With PBEsol on HSE06 geometries, we obtain for N on O's site in bixbyite In2O3 in Ia-3 (charge +2, spin 1/2, about C1 symmetry, nucleus: In with 5 O at 2.14 to 2.19 Å and 1 N at 2.29 Å, 2.29 Å from the atom with the most spin) a quadrupole coupling eQVzz/h of ¹¹⁵In of 121 MHz and a net spin on the atom (in its Voronoi cell) of -0.001 electrons.